DFT results

Crystal, Space group, System, Functional, Computed minimum direct band gap [eV], expt.
defect chalcopyrite HgGa2S4, I-4, "+1.5% biaxial strain in the (001) plane, other dimensions held", HSE06@PBE, 2.609, unstrained HgGa2S4 (I-4): smallest direct gap = 2.84 eV